Computed values

When IrNa2H2F8 (C2/m) is calculated with r2SCAN, the sizes of spin moments (with spin-orbit coupling, Ir) is 0.21 μB and the net spin moment (with spin-orbit coupling) is 0.41 μB per formula unit.
We ran r2SCAN with hybrid band edges on the interface between a-Sr0.8Nb0.2O1.3 and GaN (remark: a learned potential made the glass; this method missed its lab check) and found that its hole barrier is 0.221 eV.
When ZrSc5C4 (C2/m) is calculated with r2SCAN, the resistivity times mean free path along worst axis is 126 ×10⁻¹⁶ Ω m².
We ran r2SCAN+rVV10 on HgN2F2 (C2/m) and found that its field gradient Vzz (Hg) is 21.5 ×10²¹ V/m², its field gradient's asymmetry (Hg) is 0.07, its quadrupole coupling size (Hg) is 202 MHz and its highest NQR line (Hg) is 101 MHz.
We ran r2SCAN on VKP2S7 (C2) and found that its rms displacement at 298 K (P, a) is 0.104 Å, its rms displacement at 298 K (P, b) is 0.112 Å, its rms displacement at 298 K (P, c) is 0.134 Å, its rms displacement at 298 K (S, a) is 0.142 Å, its rms displacement at 298 K (S, b) is 0.139 Å and its rms displacement at 298 K (S, c) is 0.152 Å.
We ran r2SCAN on Zn2PtMn (I4/mmm) and found that its field gradient Vzz (Pt) is -6.83 ×10²¹ V/m² and its field gradient's asymmetry (Pt) is 0.23.
When Rb2CuBr3Cl (Immm) is calculated with r2SCAN, the Curie Weiss temperature is 207 K.
When In5PtSc (P4/mmm) is calculated with r2SCAN, the field gradient Vzz (Pt) is 3.93 ×10²¹ V/m² and the field gradient's asymmetry (Pt) is 0.00.
We ran r2SCAN with HSE06 band edges on Cl on O's site in wadsleyite (Mg2SiO4) (Imma) (site 4e at 0 0.25 0.78, in the growth that favours it most) (remark: further charges may be stable) and found that its formation energy with Fermi level in mid gap is 1.92 eV.
We ran r2SCAN on NaO2 (Pbca) and found that its net magnetic moment is 0.33 μB/atom.
We ran r2SCAN on GaIrTi4 (C2/m) and found that its field gradient Vzz (Ir) is -14.2 ×10²¹ V/m², its field gradient's asymmetry (Ir) is 0.51, its quadrupole coupling size (Ir) is 280 MHz and its highest NQR line (Ir) is 146 MHz.
We ran r2SCAN with spin–orbit coupling on p-type conduction in ZrGeTe3Se (Cmc2_1) (remark: The undoped crystal's own electrons and holes change the coefficient by 10 μV/K or more up to 10¹⁸ per cm³ at 600 K and up to 10¹⁹ at 900 K, and the second set's often at heavier doping and lower temperature too. Those values hang on the gap, and on giving electrons and holes the same relaxation time. r2SCAN usually makes a gap too narrow. HSE06 gives these bands a gap of 0.84 eV) and found that its highest power factor over relaxation time (with a coefficient of at least 100 microvolt per K, 600 K) is 11 ×10¹⁰ W/(m K² s).